DFT results

formula, symmetry, case, theory, remark, result
diamond-cubic Ge, -, O substitutional (O_Ge), r²SCAN, -, "distance between O and its nearest neighbor Ge in the 0 charge state 1.92 angstrom; Δr(O) from the lattice site, q = 0 0.65 angstrom; distance between O and its nearest neighbor Ge in the -1 charge state 1.85 angstrom; Δr(O) from the lattice site, q = -1 1.02 angstrom; distance between O and its nearest neighbor Ge in the -2 charge state 1.85 angstrom; Δr(O) from the lattice site, q = -2 1.37 angstrom"
α-GeSe, Pnma, interstitial O, r2SCAN+rVV10, -, distance between O and its nearest neighbor Ge in the 0 charge state 1.75 angstrom; distance between O and its nearest neighbor Ge in the -2 charge state 1.89 angstrom
cristobalite-like GeSe2, I-42d, O in an interstitial position (O_i), DD-RSH-CAM, the guest may have taken a host atom's site, distance between O and its nearest neighbor Ge in the 0 charge state 1.77 angstrom